Task: estimate the WC result for the (110) surface of BNbO4 in I41/amd (8.7 Å film).
Answer: surface energy per unit area 1.57 J/m2

Task: estimate the PBEsol result for the (001) PaC2 surface in I4/mmm, #139 (6.1 Å slab).
Answer: surface energy per unit area 1.82 J/m2

Experimentally, Fe (δ, Im-3m) has a mean surface energy of 1.91 J/m² (at melting point, in argon, zero creep).
Task: estimate the revPBE result for the (10-10) hcp Fe surface (8.5 Å slab) (remark: doubtful: it includes the strain energy of another functional's geometry).
Answer: surface energy per unit area 3.40 J/m2

Task: estimate the PBEsol result for the (11-20) surface of Al3As2Sb in P3m1 (6.2 Å film).
Answer: surface energy per unit area 0.73 J/m2

Task: estimate the r2SCAN result for the (0001) trigonal Te surface (9.9 Å slab).
Answer: surface energy per unit area 0.38 J/m2

Task: estimate the MACE-MPA-0 (machine-learned potential) result for the (100) W3GeSi5 surface in Fmm2, #42 (6.8 Å slab).
Answer: surface energy per unit area 1.82 J/m2

Task: estimate the PBE result for the (110) LaB6 surface in Pm-3m, #221 (11.8 Å slab).
Answer: surface energy per unit area 2.77 J/m2

Q: What does RPBE give for the (001) surface of TiGe2O6 in C2 (11.6 Å film) (remark: doubtful: it includes the strain energy of another functional's geometry)?
A: The surface energy per unit area is 0.77 J/m2.

Q: What does PBE+D3 give for the (110) thortveitite-type Cd2As2O7 surface (16.4 Å slab) (remark: doubtful: it includes the strain energy of another functional's geometry)?
A: The surface energy per unit area is 0.51 J/m2.

Task: estimate the r2SCAN result for the (110) CoCuAl surface in F-43m, #216 (3.9 Å slab) (remark: doubtful: it includes the strain energy of another functional's geometry).
Answer: surface energy per unit area 1.31 J/m2

Experiment gives the (110) surface of InP (F-43m) a surface energy of 0.86 J/m² ((110) face, fracture surface energy).
Task: estimate the PBE result for the (110) ZB InP surface (16.6 Å slab) (remark: doubtful: it includes the strain energy of another functional's geometry).
Answer: surface energy per unit area 0.58 J/m2

Q: What does PBE give for the (010) PdAg2ZnAl4 surface in Amm2, #38 (7.4 Å slab) (remark: doubtful: it includes the strain energy of another functional's geometry)?
A: The surface energy per unit area is 0.90 J/m2.